When Ti substituting for Zn (site 4 of 4) in 8H-ZnS (P63mc) (1 in 24) is calculated with vdW-DF2, the total magnetization of the cell is 1.931 Bohr magnetons and the max. atomic spin moment ms is 1.435 Bohr magnetons. We ran GGA-PBEsol on C replacing N (C_N) (6-fold site) in orthorhombic Mg3MnN3 (Cmcm) (1 in 12) and found that its total magnetization of the cell is 1 Bohr magnetons and its max. atomic spin moment ms is 1.491 Bohr magnetons. When Bi substituting for Zn in KLiZnO2 (C2/m) (1 in 6) is calculated with r2SCAN-L, the total magnetization of the cell is 1 Bohr magnetons and the max. atomic spin moment ms is 0.336 Bohr magnetons. When a neutral Mg vacancy in MgAl2Se4 (P-42m) (28-atom cell) is calculated with GGA-PBEsol, the total magnetization of the cell is 2 Bohr magnetons and the max. atomic spin moment ms is 0.270 Bohr magnetons. When a neutral O vacancy (V_O) (site 1 of 2) in orthorhombic TaO2F (tantalum dioxyfluoride) (Imma) (32-atom cell) is calculated with HSE (remark: doubtful), the total magnetization of the cell is 1.997 Bohr magnetons. We ran HSEsol on a neutral Hf vacancy (site 1 of 2) in Hf2ZrVSe8 (P2/m) (24-atom cell) and found that its total magnetization of the cell is 1.183 Bohr magnetons and its max. atomic spin moment ms is 1.342 Bohr magnetons. When Au replacing Co (Au_Co) (site 1 of 5) in trigonal Co5Fe3 (P3m1) (20% Au) is calculated with HSE (remark: doubtful), the total magnetization of the cell is 17.51 Bohr magnetons. When a neutral Hf vacancy in HfSeH2 (R-3m) (32-atom cell) is calculated with LDA (remark: doubtful: the moment doesn't fit the electron count, so bands are partly filled on this k-mesh), the total magnetization of the cell is 0.671 Bohr magnetons and the max. atomic spin moment ms is 0.154 Bohr magnetons.